HSE06 on r2SCAN geometries gives a Zn atom (bonded to 4 O; to 5 O without the defect; 3.70 Å from the defect) at an O vacancy (charge 0; the missing O was bonded to 4 In; nearest metals In at 1.4 Å, In at 2.0 Å, In at 2.4 Å, In at 2.8 Å and Zn at 3.7 Å) in indium zinc oxide (amorphous, 2 In per 1 Zn) (remark: such values missed their lab check; a learned potential made the glass) a ⁶⁷Zn quadrupolar coupling constant C_Q of 32.2 MHz.
r2SCAN+rVV10//rev-vdW-DF2 gives Ir(acac)(CO)2(ads) → Ir(CH3C(O)CC(CH3)O)(CO)2(ads) + H(ads) on Ir(211) at a preadsorbed O coverage of 7.7 nm⁻² (1.82 nm² cell, acac: acetylacetonate) (remark: the same calculation in rev-vdW-DF2 missed its lab check on clean surfaces' barriers; an adsorbed state may be short-lived; it may split as it lands) a reaction barrier measured from the adsorbed reactant of 1.34 eV.
r2SCAN on HSE06 geometries predicts that the N_As-Ga_As complex in zinc-blende GaAs (charge 0, spin 1, about Cs symmetry, nucleus: As with 4 Ga at 2.44 to 2.56 Å, 3.81 Å from the atom with the most spin, mean of 2 alike) (remark: the ground state is unsure) has a ⁷⁵As nuclear quadrupole coupling constant of 18.3 MHz and an atomic spin population (Voronoi partitioning) of 0.038 electrons.
r2SCAN+rVV10//rev-vdW-DF2 gives the reaction WH2Cp2(g) + 4 CH3CH2OH(g) → W(s) + 4 CH3CHO(g) + 5 C2H4(g) (remark: this method missed its lab check, putting depositions too far uphill) a reaction energy (electronic) of 3.58 eV, a reaction Gibbs energy at 200 °C with all gaseous species at partial pressures of 1 bar of -0.27 eV, a reaction Gibbs energy at 300 °C with all gaseous species at partial pressures of 1 bar of -0.98 eV and a reaction Gibbs energy at 400 °C with all gaseous species at partial pressures of 1 bar of -1.69 eV.
r2SCAN+rVV10 predicts that an O atom (in C9H17N2O3Zr; bonded to H and O; donating an H bond to O) of the adsorbed product of the step O-Zr(C5H5)(NMe2)2* + O3 → O-Zr(C5H5)(NMe2)(NMeCH2-OOOH)* (earlier: ZrCp(NMe2)3 binds at O-H and loses NMe2 as HNMe2) on α-cristobalite SiO2(101) surface with 4.9 single silanol groups per nm² (coverage 0.61 per nm²) (remark: the product may have lower forms) has an oxygen–hydrogen bond length of 0.99 Å, a d_O-O of 1.43 Å, a H-bond distance between its own H and the accepting O atom of 1.75 Å and a height above the topmost non-hydrogen atom of the adsorbate-free surface of 2.0 Å.
PBEsol on HSE06 geometries gives the F_O-F_O complex in HfO2 in Pca2_1, orthorhombic (charge +1, spin 1/2, on the O site with 3 Hf at a mean 2.10 Å and the O site with 3 Hf at a mean 2.10 Å, about C1 symmetry, nucleus: Hf with 5 O at 2.05 to 2.31 Å and 2 F at 2.17 to 2.31 Å, with the most spin) (remark: hardly checked against measurements for such a metal; this charge is never the stable one; the electron may be partly the host's own; the orbital term is left out, and may be large; the isotropic part lacks core polarization) a ¹⁷⁷Hf isotropic hyperfine parameter a_iso of -3.21 MHz and an axial part (A∥ − A_iso)/2 of the ¹⁷⁷Hf hyperfine tensor of 7.46 MHz.
r2SCAN+rVV10 predicts that one Ta atom on free-standing monolayer 1H-MoSe2 with a vacancy of one Mo and three of its Se neighbours (cut from the upper face) (remark: not checked against measurements; a trap on the path costs more to leave; leaving the opening costs more) has a ΔE‡ for downward passage through the sheet, relative to the landing site on the upper face of 0.96 eV and an energy barrier for penetration through the sheet from below, measured from the landing site of 1.18 eV.
rev-vdW-DF2 gives the reaction C2H6* → 2 CH3* on Al-terminated D023-ZrAl3(110) (remark: this method missed its lab check) a reaction barrier measured from the adsorbed reactant of 2.58 eV and a transition-state energy referenced to the vapour-phase reactant of 2.37 eV.
rev-vdW-DF2 gives an ordered monolayer of the amine C18H39N (R-NH2 → RNH2*, R = octadecyl) on adsorbate-free RuO2(110) (5.1 molecules per nm², 2 per cell) (remark: this kind of calculation missed its lab check; r2SCAN+rVV10's magnetism here may be an artefact; such changes were mostly too negative; without spin, though the layer may be magnetic) a work function change upon coating of -2.31 eV.
r2SCAN+rVV10 predicts that a free-standing (101) film of 7 cation layers cut from polar orthorhombic (Pca21) ZrO2 (polar axis c, bare) (remark: not checked against measurements; it may have no barrier to the lower form; only metastable) has a ratio of mid-film to bulk polar displacement along the bulk polar direction of 57 %, a size of the in-plane polar shift between the cation and anion sublattices in the middle of the film of 0.172 Å and an out-of-plane cation displacement relative to the anions at the slab centre (towards the positive face) of 0.067 Å.
r2SCAN+rVV10 gives perovskite-phase CaTiO3 with Pb occupying 4 of the Ca sites in 8 formula units (one quasi-random cell, stress-free, space group P42mc) (remark: not checked against measurements; functionals give different forms of the perovskite cell; one mode may be slightly unstable) a largest oxygen shift from the ideal position of 0.36 Å.
r2SCAN with half a core hole gives the O atom (of those within 4 Å) whose 1s level changes most at an O vacancy (charge 0) in amorphous In-Ga-Zn oxide (In:Ga:Zn = 4:2:3) (remark: such values missed their lab check; a learned potential made the glass; some sites may ionize in a larger cell; some sites include a lasting rearrangement of the glass) a mean O K-edge absorption onset over 23 sites (cross-section threshold 0.25 Mb, 1 eV broadening, calibrated to the measured ZnO peak) of 531.24 eV, a minimum O K-edge absorption onset over 23 sites (cross-section threshold 0.25 Mb, 1 eV broadening, calibrated to the measured ZnO peak) of 530.46 eV, a highest O K-edge XAS onset energy among 23 sites (at a cross section of 0.25 Mb, broadened by 1 eV, aligned to the experimental ZnO peak) of 532.10 eV, a 1σ spread in the O K-edge onset energy across 23 sites of 0.45 eV, a photon energy at which the O K-edge absorption cross-section rises to 0.25 Mb (mean of the 3 sites where the absorber is bonded to 2 In, 1 Ga and 1 Zn, 1 eV broadening, calibrated on the experimental ZnO peak) of 531.63 eV and an average O K-edge NEXAFS onset energy (4 sites each bonded to 3 In and 1 Zn, 0.25 Mb cross-section criterion, 1 eV broadening, aligned using the experimental ZnO peak) of 531.06 eV.
transition-state theory on RPBE//r2SCAN+rVV10 predicts that the reaction AsH3(g) + CH3* → AsH2* + CH4(g) (exchange with a surface group; the molecule's H atom bonds to the surface group's C atom, and the rest of the molecule stays on the surface) at a surface In atom on otherwise bare InP(111)A-(2 × 2) surface (a neighbouring P bears H, 1.80 nm² cell) (remark: not checked against measurements) has a log₁₀ of the rate of crossing the barrier from the gas, per free site, in s⁻¹, at p = 1 Torr and T = 400 °C of -5.4, a log₁₀ of the rate of crossing the barrier from the gas, per free site, in s⁻¹, at p = 1 Torr and T = 550 °C of -4.0 and a log₁₀ of the rate of crossing the barrier from the gas, per free site, in s⁻¹, at p = 1 Torr and T = 700 °C of -3.1.
optB88-vdW//rev-vdW-DF2 gives the decomposition of chemisorbed or physisorbed HCO to surface-bound CH and O on Si/Ti-terminated Ti5Si3(0001) (remark: not checked against measurements; the program warned about an electronic state; an adsorbed atom has sunk below the surface) a ΔE_rxn (species adsorbed separately) of -2.64 eV.
r2SCAN gives an O atom (neighbours Zn at 1.94 Å (which has 4 O), In at 2.06 Å (2 O), In at 2.10 Å (6 O); 3.34 Å from the defect) at an O vacancy holding one H (charge 0; as H on metal; the missing O was bonded to 1 In, 1 Ga and 1 Zn; nearest metals Ga at 1.7 Å, Zn at 1.9 Å, In at 2.5 Å, In at 3.7 Å and In at 3.9 Å) in amorphous In-Ga-Zn-O (In:Ga:Zn = 2:1:1) (remark: a learned potential made the glass; it may ionize in a larger cell; this form is never the stable one in HSE06) an atomic s spin population ρs in the PAW sphere of 0.006 electrons and an atomic p spin population (PAW sphere) of 0.057 electrons.
RPBE gives Be at the Mo Σ3 (112) symmetric tilt GB with [1-10] tilt axis (bcc) (one solute atom per 0.73 nm²) (remark: only its sign in r2SCAN was checked against measurements) a ΔW_sep per solute atom (Rice-Wang), as-cleaved solute site, negative for embrittlement of -0.67 eV.
r2SCAN-D4//ωB97X-D3(BJ) gives the gas-phase addition of N2H4 to RuOF4 to form Ru(NH2NH)(OH)F4 (remark: not checked against measurements; spin-contaminated) an activation enthalpy at 298 K relative to the separated reactants on the singlet surface of 16.0 kJ mol⁻¹.
DD-PBE0 on r2SCAN+rVV10 geometries gives perovskite BaTiO3:K,Nb with 1 K_Ba and 1 Nb_Ti per 8 formula units (one quasi-random cell, stress-free, space group Cm) (remark: not checked against measurements) a computed energy gap of 3.6 eV.
r2SCAN ΔSCF on HSE06 geometries gives a Si atom (bonded to 4 O at 1.60 to 1.65 Å; 3.4 Å from the defect's centre; 2.3 Å into the amorphous SiO2 from the interface) at interstitial H (charge +1; 2.0 Å into the amorphous SiO2 from the interface) in a stack of amorphous Hf0.5Zr0.5O2 on amorphous SiO2 (remark: atoms' shifts narrowly missed their lab check; one small model of the interface; the frozen core made Si's shifts 12% too large in test molecules; not converged with the cell's size) a Si 2p core-level shift relative to the same atom in the defect-free structure of 0.24 eV.
HSE06 on r2SCAN geometries predicts that an O atom (bonded to 1 In and 2 Ga; 3.24 Å from the defect) at interstitial H (charge -1; as H on metal; nearest metals Ga at 1.5 Å, In at 2.3 Å, Ga at 3.2 Å, In at 3.3 Å and Ga at 3.3 Å) in indium gallium oxide (amorphous, 1 In per 1 Ga) (remark: such values missed their lab check; a learned potential made the glass; usually not the lowest form at this charge) has a C_Q(¹⁷O) of 5.92 MHz.
RPBE ΔSCF on r2SCAN+rVV10 geometries gives a C atom (in CH3; bonded to 3 H, and to Al of the surface) of the adsorbed product of the step OMe* → O* + CH3* (earlier: OMe is adsorbed alone) on adsorbate-free Al(111) (coverage 0.91 per nm²) (remark: not checked against measurements; the product may have lower forms) a core-level C 1s binding-energy shift (relative to C bonded to 3 H and O in gaseous MeOH, after adding the adsorbate-free surface's work function) of -5.08 eV.
BEEF-vdW on rev-vdW-DF2 geometries predicts that an ordered monolayer of C6H6O (R-OH → RO* + H*, R = phenyl, H* on a surface anion) on bare wurtzite ZnO(10-10) (2.98 molecules per nm², 1 per cell) (remark: this kind of calculation missed its lab check; such changes were mostly too negative) has a change in work function after coating, taken as the vacuum-level step with band bending neglected of -0.56 eV.
LDA predicts that vacancy-compensated Ga-doped Pca2₁ Hf0.25Zr0.75O2, Ga on 6.25% of cation sites and vacancies on 1.56% of O sites (stress-free, one quasi-random Zr23Hf7Ga2O63 cell) (remark: not checked against measurements) has a lattice constant a of 5.191 Å, a lattice parameter b of 4.997 Å and a c lattice parameter of 5.022 Å.
r2SCAN-D4//ωB97X-D3(BJ) gives gaseous Ta(CH2SiMe3)Cl4 (name: tetrachloro(trimethylsilylmethyl)tantalum) (remark: not checked against measurements) a vertical ionization potential of 9.65 eV, an electron affinity (vertical) of 1.74 eV, an adiabatic electron affinity of 2.01 eV and an E(neutral) − E(anion) at the anion's equilibrium geometry of 2.27 eV.
r2SCAN+rVV10 with HSE06 band edges predicts that the C_i defect in ordered AlSb0.5As0.5 in P-4m2, tetragonal (an ordered alloy) (remark: a lower state may be missing) has a 0–0 transition energy for hole capture starting from charge state -1 of 0.99 eV, a relaxation energy for hole capture in charge state -1 of 0.34 eV, a ⟨ħω⟩ (h⁺ capture, initial q = -1) of 32 meV, a Huang–Rhys factor (lower bound) for hole capture in the -1 charge state of 10.6, a classical NMP hole-capture barrier (initial charge state -1) of 0.31 eV and a free-to-bound emission linewidth at 300 K (hole capture in charge state -1) of 0.33 eV.
HSE06 predicts that the Cl_O defect in cubic Y2O3 in Ia-3, cubic (charge 0, spin 1/2, about C1 symmetry, nucleus: Y with 6 O at 2.23 to 2.37 Å, 3.54 Å from the atom with the most spin) (remark: hardly checked against measurements for such a metal; the orbital term is left out, and may be large; the isotropic part lacks core polarization) has a smallest-magnitude principal component of A(⁸⁹Y) of -21.5 MHz, an intermediate-magnitude principal component of A(⁸⁹Y) of -22.7 MHz and a largest-magnitude principal value of the ⁸⁹Y hyperfine tensor of -31.6 MHz.
r2SCAN ΔSCF gives an O atom (neighbours Ga at 1.83 Å (which has 4 O), Ga at 1.89 Å (4 O), Ga at 1.98 Å (5 O); 2.41 Å from the defect) at interstitial H (charge -1; as H on metal; nearest metals Ga at 1.6 Å, Ga at 1.8 Å, Ga at 3.3 Å, Ga at 3.3 Å and Ga at 3.4 Å) in a-Ga2O3 (remark: not checked against measurements; a learned potential made the glass; usually not the lowest form at this charge; without the cell's charged background, about 0.2 eV higher per unit of positive charge) an oxygen 1s core-level binding energy minus its mean value in the film without defects of -0.35 eV.
optB88-vdW on rev-vdW-DF2 geometries predicts that an ordered monolayer of the phosphonic acid C11H23O3P (R-PO(OH)2 → RPO3H* + H*, R = undec-10-enyl, H* on a surface anion) on adsorbate-free AlN(10-10) (3.24 molecules per nm², 1 per cell) (remark: not checked against measurements; protons moved, so the layer isn't quite the equation's product) has a ΔE_rxn per molecule (vs uncoated surface + gas, negative if favourable) of -7.80 eV.
r2SCAN predicts that an O atom (bonded to 1 In and 2 Ga; to 2 In and 1 Ga without the defect; 2.40 Å from the defect) at interstitial H (charge -1; as H on metal; nearest metals Zn at 1.7 Å, Ga at 2.0 Å, In at 2.2 Å, In at 2.3 Å and Zn at 2.9 Å) in amorphous In-Ga-Zn-O (In:Ga:Zn = 2:3:1) (remark: not checked against measurements; a learned potential made the glass; usually not the lowest form at this charge; without the cell's charged background, about 0.2 eV higher per unit of positive charge; with the core hole its sign may differ) has an O 1s binding energy shift in the initial-state approximation, relative to the O mean in the pristine film of -0.32 eV and an O 1s binding energy shift without final-state effects, relative to the same atom in the absence of the defect of 0.18 eV.
RPBE on r2SCAN+rVV10 geometries predicts that one W atom on free-standing monolayer 1T-HfS2 with one S vacancy in the upper face (remark: not checked against measurements; assumes that the spin changes freely) has a penetration barrier through the sheet from the most stable site of 2.12 eV.
LAK on r2SCAN geometries gives an O atom (bonded to 1 In and 2 Ga; 3.71 Å from the defect) at an O vacancy holding one H (charge +1; as H on metal; the missing O was bonded to 1 In and 3 Ga; nearest metals Ga at 1.9 Å, Ga at 1.9 Å, Ga at 2.2 Å, In at 2.3 Å and Ga at 3.4 Å) in indium gallium oxide (amorphous, 1 In per 2 Ga) (remark: such values missed their lab check; a learned potential made the glass) a C_Q(¹⁷O) of 4.69 MHz.
r2SCAN ΔSCF on r2SCAN+rVV10 geometries predicts that a C atom (in C5HF6O2; bonded to O and 2 C; one of 2 alike) of reacted hexafluoroacetylacetone (enol) (split into C5HF6O2 (on In) and H (on O)) on hydroxylated bixbyite In2O3(111), with 3.4 bridging OH per nm² (coverage 0.56 per nm²) (remark: not checked against measurements; other products may be lower) has an initial-state part of the C 1s shift (relative to C bonded to O and 2 C in gaseous Hhfac, a mean over 2 such atoms) of -0.85 eV.